## (100) surface of Si0.5Ge0.5 with each dimer capped by OH at silicon and H at germanium, the groups alternating sides along the row, C atom (in C11H24N3Zr; bonded to H, 2 C and Zr; one of 5 alike) of reacted ZrCp(NMe2)3 (turned into C11H24N3Zr (with H from the slab, on O)), θ = 0.82 nm⁻²
r2SCAN on r2SCAN+rVV10 geometries results
remark: one random arrangement of the alloy; other products may be lower
ground-state q_Bader(C): -0.08 e
Bader charge of C with the core hole (hole charge included): -1.26 e
number of electrons gained by the adsorbate on core-hole formation from Bader analysis, which overestimates the charge transfer: 0.12
peak-to-peak variation of the initial-state carbon 1s shift among like atoms: 0.05 eV

## Zn_3 cluster on the clean InP(110) surface, energetically best mounded or standing shape
r2SCAN+rVV10 results
shortest Zn-Zn distance in the cluster: 2.50 angstrom
shortest bond length to surface P: 2.42 angstrom
Σq_Bader over the cluster atoms: 0.44 e
Hirshfeld net spin population N↑ − N↓ of the cluster: 0.0 μ_B
metal–support adhesion energy of the whole cluster, with the free cluster held in its adsorbed shape (positive if bound): 2.64 eV